Simulation summary

| compound | system | functional | remark | result |
|---|---|---|---|---|
| interstitial oxygen near the interface between amorphous HfO₂ and the underlying amorphous SiO₂ | 1.8 Å into the amorphous HfO2 from interface 2, bonded to 4 Hf at charge +2, bonded to 2 Hf + 1 Si at charge -2 | r2SCAN | one site in one model; a metastable level in HSE06; includes a wider rearrangement of the stack; the defect moves or rebonds away from this site; not converged with the cell's size; its depth differs with its charge; the same calculation in HSE06 missed its lab check | Fermi level above the amorphous HfO₂ VBM at which charge states -1 and -2 have equal formation energy 0.49 eV |
| an O vacancy near the interface of amorphous HfO2 on amorphous Al2O3 | 1.7 Å into the amorphous HfO2 from interface 2, at a site bonded to 1 Al + 2 Hf | TASK | one site in one model; the glass itself may hold the carrier; includes a wider rearrangement of the stack; the carrier is trapped on other atoms nearby; not converged with the cell's size; the same calculation in HSE06 missed its lab check | Fermi level above the amorphous HfO₂ VBM at which charge states +1 and 0 have equal formation energy 4.80 eV |